First-principles data

| crystal | system | method | remark | result |
|---|---|---|---|---|
| Si(100)-(2×1), with one Cl on each dimer atom | etch step (*Ge)(*Si)(*SiCl)SiCl + Cl(g) → (*Si)(*SiCl)SiCl2 + *Ge• (Cl• breaking the Si-Ge back bond, from the Si side; Ge in place of one of the site's Si neighbours), 1.18 nm² cell | RPBE//r²SCAN+rVV10 | not checked against measurements; other bonds change too; without the halogen atom's spin-orbit coupling | reaction energy referenced to the separated reactants -0.84 eV |
| reaction Rh(EtCp)(cod)* + O* → Rh(cyclo[C(CHCH3)CHCHCHCH])(cod)* + OH* on Rh(100) | cod: 1,5-cyclooctadiene | r²SCAN+rVV10//rev-vdW-DF2 | this method puts whole depositions too far uphill; an adsorbed state has a lower form, perhaps behind a barrier; an adsorbate's ring lies on the surface, and has nearly left its metal | reaction energy with each species adsorbed separately -2.35 eV |
| amorphous Zn2SiO4 | reaction Zn-O + HCl → Zn-Cl + H-O of one molecule with one Zn-O bond, at one 1.87 Å bond picked as typical, with the attacked Zn bonded to 4 O, and the leaving O to 1 Si and 2 Zn at angles of 111° and 127° to the bond | PBE0-D3(BJ) on r²SCAN+rVV10 geometries | the same calculation in r2SCAN+rVV10 missed its lab check on reaction energies; a learned potential made the glass; other bonds change too; the search is unsure in glasses with a metal; the molecule falls apart with no barrier; the attacked bond doesn't fully break; includes a lasting rearrangement of the glass | ΔrE relative to the infinitely separated molecule and glass, negative if exoergic -0.10 eV |
| the reaction CH3* → CH2* + H* on Ir(211) precovered with 8.2 CH3 per nm² | 1.09 nm² cell | RPBE//rev-vdW-DF2 | not checked against measurements; the layer rearranges into a higher form than its reference, and a lower one may exist | reaction energy with each species adsorbed separately 0.08 eV |
| reaction C2* → 2 C* on Si-terminated HfSi(210) (axes b < c < a) | - | r²SCAN+rVV10//rev-vdW-DF2 | not checked against measurements; the surface itself rearranges | reaction energy with each species adsorbed separately 1.08 eV |
| elementary step Ta(CH3)(NH)Cl2(ad) → Ta(CH3)Cl2(ad) + NH(ad) on ε-TaN(10-11) terminated by N atoms | - | r²SCAN+rVV10//rev-vdW-DF2 | this method puts whole depositions too far uphill | reaction energy with each species adsorbed separately 0.08 eV |
| elementary step cyclo[CH(SiH3)CHCHCHCH]* → (Cp)* + SiH3* on Ni/Si-terminated (010) NiSi in the b < a < c axis convention | - | r²SCAN+rVV10//rev-vdW-DF2 | not checked against measurements; a pose with a barely broken bond is lower | reaction energy with each species adsorbed separately -0.02 eV |
| the reaction CH3CCH* → CH3CC* + H* on Al-terminated Ni2Al3(10-11) | - | r²SCAN+rVV10//rev-vdW-DF2 | not checked against measurements | reaction energy with each species adsorbed separately 0.41 eV |